Calculated properties

Hf2Co3NiSi4 [C222] by WC -> N(E) within ~0.2 eV of E_F 0.610 states/eV per atom